Computed values

Task: estimate the HSE06 result for the (001) surface plane of indium(II) bromide (InBr2) in No. 52 (15.5 Å film).
Answer: E_vac − E_CBM 3.6 eV

Q: What does EAM (force field) give for the (001) surface of Co8Au in I4/mmm (7.1 Å film)?
A: The surface formation energy is 1.9 J/m2.

Q: What does HSE06 give for Hg substituting for Zn in Zn3Cu2Sc3 in No. 189 (1 in 9)?
A: The DOS near EF (about ±0.4 eV) is 0.614 states/eV per atom.

Q: What does r2SCAN give for the (001) surface of Ca3VN3 in Cmcm (7.5 Å film)?
A: The computed Eg^dir is 0.180 eV.